First-principles data

PbBa<sub>3</sub>Te<sub>4</sub> (space group Pmmm); r2SCAN+rVV10 shifted to the HSE06 gap; RI (long-wavelength limit): 2.71; high-frequency relative permittivity: 7.35; optical constant n at 589 nm: 3.34; optical birefringence (λ → ∞): 0.160; birefringence at a wavelength of 589 nm: 0.909; energy at which direct absorption first reaches 1 per micrometre: 2.20 eV
Sr2Rh4Sn3As (space group P-4m2); DFT (r2SCAN); real permittivity ε′ at 633 nm: -5.8; absorptive part ε<sub>2</sub> of the complex permittivity for 633 nm light: 12